DFT results

[r2SCAN on HSE06 geometries] periclase (MgO), H_i–H_i, charge -1, spin 1/2, about D2h symmetry, nucleus: Mg with 6 O at 2.05 to 2.12 Å, 3.88 Å from the atom with the most spin, mean of 4 alike (remark: this charge is never the stable one; the isotropic part lacks core polarization): ²⁵Mg isotropic hyperfine coupling constant = -0.54 MHz, magnesium-25 anisotropic HFCC b defined by A∥ = a_iso + 2b = -0.10 MHz